With HSE, we obtain for a Y atom (bonded to 8 O at 2.11 to 2.94 Å; 0.5 Å into the amorphous Y2O3 from the interface) in a stack of amorphous Y2O3 on amorphous SiO2 (remark: one small model of the interface) a ground-state intrinsic atomic orbital (IAO) charge on the yttrium atom of 1.29 e.